{"formula": "the gas-phase oxidative addition Pt(CH3)2(CO) + N2H4 → Pt(CH3)2(NH2)2(CO)", "xc": "r2SCAN-D4//ωB97X-D3(BJ)", "remark": "the same calculation in ωB97M-V missed its lab check on activation energies; spin-contaminated", "activation enthalpy at 298 K (from separated reactants, singlet path) [kJ/mol]": 96.5}
{"formula": "initially bare Cu(100), after adsorbing 11.8 F per nm²", "case": "1.01 nm² cell", "xc": "rev-vdW-DF2//r2SCAN+rVV10", "remark": "a rebuilt layer, which a real surface needn't reach; r2SCAN+rVV10 missed its lab check on level shifts", "work function [eV]": 6.77, "change in work function from the unmodified surface [eV]": 2.01}
{"formula": "amorphous indium gallium zinc oxide with an atomic ratio of In:Ga:Zn = 1:1:4", "case": "Zn atom (bonded to 4 O; 2.36 Å from the defect) at an O vacancy holding one H (charge -1; as H on metal; the missing O was bonded to 1 In and 2 Zn; nearest metals Zn at 1.6 Å, Zn at 1.8 Å, In at 1.8 Å, In at 2.8 Å and Zn at 2.8 Å)", "xc": "DFT-r2SCAN", "remark": "not checked against measurements; a learned potential made the glass; metals trap two of the electrons, and in HSE06 such forms are almost never as stable as charge +1; without the cell's charged background, about 0.2 eV higher per unit of positive charge; with the core hole its sign may differ", "initial-state Zn 1s binding-energy shift (relative to its element's mean in the defect-free film) [eV]": 0.05, "initial-state Zn 1s binding-energy shift (relative to the same atom without the defect) [eV]": -0.02}
{"formula": "N diffusion along the Σ5 (210)[001] symmetric tilt grain boundary in bcc Mo", "xc": "DFT-r2SCAN", "remark": "this method missed its lab check", "energy of the substitutional N above the most stable state of N there [eV]": 0.34, "energy of the interstitial N above the most stable state of N there [eV]": 0.00}
{"formula": "rutile-structured SnO₂(110) after surface fluorination to 9.3 F/nm²", "case": "top Sn atom (originally bonded to 5 O and 1 F) carrying 4 H (the surface has 4 F fewer), 1.29 nm² cell", "xc": "r2SCAN+rVV10", "remark": "a state may be metastable; sensitive to the slab's thickness", "Bader charge of the Sn atom [e]": 1.51, "total Bader charge of the ligands [e]": -1.29, "outward displacement of the Sn atom [Å]": 3.45, "number of the Sn atom's remaining bonds to the surface": 0}
{"formula": "one Ta atom on free-standing pristine monolayer h-BN, at 4% biaxial tension", "case": "at the transition state for passing through", "xc": "r2SCAN+rVV10", "distance from the sheet's mid-plane [Å]": 0.64, "Bader charge of Ta [e]": 1.57, "Hirshfeld moment of Ta [μB]": 0.89, "net spin moment [μB]": 1, "shortest Ta-N distance [Å]": 1.97, "shortest Ta-B distance [Å]": 2.05}
{"formula": "free-standing wz-AlN(0001) (bulk space group P6_3mc, thickness of 6 cation layers)", "case": "2×2 cell, with 1 × (OH⁻ added on the positive face and H⁺ added on the negative face) per 33 Å² cell", "xc": "LDA on r2SCAN+rVV10 geometries", "remark": "not checked against measurements; unsure, as the film's gap is nearly or fully closed in r2SCAN+rVV10; includes the effect of the field from its faces' net charge; it may have no barrier to the lower form; only metastable", "excess energy per surface area (mean of both faces, relative to the crystal and free H2O at 0 K) [J/m²]": 2.191, "energy relative to the bulk wurtzite (P63mc) phase and free H2O at 0 K [meV per cation]": 379.9}
{"formula": "beta-gallium(III) oxide", "case": "vacancy–Si defect pair (V_Ga–Si_Ga), charge -2, at a 4-fold site of Ga, Ci but nearly C2h symmetry, atom: the defect's Si, with 6 O as neighbours", "xc": "RPBE at r2SCAN's lattice", "single-atom (Einstein) wavenumber (stiffest axis, with all other atoms held) [cm-1]": 595}
{"formula": "amorphous indium gallium zinc oxide with an atomic ratio of In:Ga:Zn = 2:3:1", "case": "metal with a share of the trapped electrons at interstitial H (charge -1; with two electrons trapped on metals)", "xc": "DFT-r2SCAN", "remark": "such values missed their lab check; a learned potential made the glass; some sites may ionize in a larger cell; some sites include a lasting rearrangement of the glass; most sites are probably less stable than at charge +1", "size of the quadrupole coupling C_Q of ⁶⁷Zn (mean over 4 sites where that is Zn) [MHz]": 15.7, "size of the quadrupole coupling C_Q of ⁶⁷Zn (lowest of 4 sites where that is Zn) [MHz]": 8.7, "size of the quadrupole coupling C_Q of ⁶⁷Zn (highest of 4 sites where that is Zn) [MHz]": 24.0, "scatter (1σ) of the size of the quadrupole coupling C_Q of ⁶⁷Zn (over 4 sites where that is Zn) [MHz]": 6.4}
{"formula": "the gas-phase protolysis Nb((CH3)3CN)(N(CH3)2)3 + CH3CH(CH3)OH → Nb(CH3CH(CH3)O)((CH3)3CN)(N(CH3)2)2 + HN(CH3)2", "xc": "transition-state theory with Eckart tunneling on PW6B95-D3(BJ)//ωB97X-D3(BJ)", "remark": "the same calculation in ωB97M-V missed its lab check on rates; overstated, as the saddle lies below the reactants", "log10 of the rate constant in cm³ molecule⁻¹ s⁻¹ (100 °C, high-pressure limit)": -13.7, "log10 of the rate constant in cm³ molecule⁻¹ s⁻¹ (200 °C, high-pressure limit)": -14.2, "log10 of the rate constant in cm³ molecule⁻¹ s⁻¹ (300 °C, high-pressure limit)": -14.6, "log10 of the rate constant in cm³ molecule⁻¹ s⁻¹ (400 °C, high-pressure limit)": -14.8}
{"formula": "amorphous indium gallium zinc oxide with an atomic ratio of In:Ga:Zn = 1:1:2", "case": "H atom (neighbours Zn at 1.61 Å (which has 3 O), Zn at 2.21 Å (4 O), In at 2.34 Å (6 O); nearest O at 2.34 and 2.52 Å) at an O vacancy with one H 4.3 Å away (charge 0; as H on metal; the missing O was bonded to 2 In and 2 Zn; the metals nearest to the vacant site are Zn at 1.9 Å, In at 2.1 Å, Zn at 2.2 Å, Zn at 2.6 Å and Zn at 3.2 Å)", "xc": "HSE06 on r2SCAN geometries", "remark": "not checked against measurements; a learned potential made the glass; it may ionize in a larger cell; this form is never the stable one in HSE06", "isotropic ¹H hyperfine coupling [MHz]": 25.3, "principal ¹H hyperfine value (smallest in size) [MHz]": 24.5, "principal ¹H hyperfine value (middle in size) [MHz]": 24.7, "principal ¹H hyperfine value (largest in size) [MHz]": 26.9}
{"formula": "gaseous Mo(C6H6)(CO)3", "case": "from the crystal with space group P21/m, 2 formula units per primitive cell", "xc": "rev-vdW-DF2", "lowest harmonic wavenumber [cm-1]": 10}
{"formula": "W(110) with no preadsorbed species", "case": "band of the Si-C stretch of CH3 bonded to Si (one mode per cell) at the reacting site after the step SiMe3(NMe2) → SiMe3* + NMe2*, 1.1 nm² cell", "xc": "rev-vdW-DF2", "remark": "the product may have lower forms", "mean length of the stretching bonds [Å]": 1.911}
{"formula": "amorphous In-Ga-Zn oxide (In:Ga:Zn = 4:1:1)", "case": "O atom (bonded to 4 In; 3.66 Å from the defect) at an O vacancy holding one H (charge -1; as H on metal; the missing O was bonded to 4 In; nearest metals In at 1.9 Å, In at 1.9 Å, In at 2.2 Å, In at 2.7 Å and In at 3.9 Å)", "xc": "DFT-r2SCAN", "remark": "such values missed their lab check; a learned potential made the glass; it may ionize in a larger cell; metals trap two of the electrons, and in HSE06 such forms are almost never as stable as charge +1; the sign means little, as η is near 1", "quadrupole coupling C_Q of ¹⁷O [MHz]": -1.73, "field-gradient asymmetry η": 0.96}
{"formula": "Sb on Si's site with added H near the interface of nitrided SiO2 on the polar faces of 4H-SiC", "case": "3.1 Å into the 4H-SiC from interface 1, the Si face, (0001), of 4H-SiC against nitrided SiO2", "xc": "DFT-HSE06", "remark": "one site in one model; its depth differs with its charge; this method missed its lab check", "isotropic C-13 hyperfine coupling of the atom with the most spin (charge state +1) [MHz]": 87.6}
{"formula": "Ga-Zn-O in the amorphous phase (Ga:Zn at. ratio 2:1)", "case": "Ga atom (bonded to 5 O at 1.86 to 1.97 Å), defect-free, quenched sample 6", "xc": "LAK on r2SCAN geometries", "remark": "such values missed their lab check; a learned potential made the glass", "quadrupole coupling C_Q of ⁷¹Ga [MHz]": -4.5}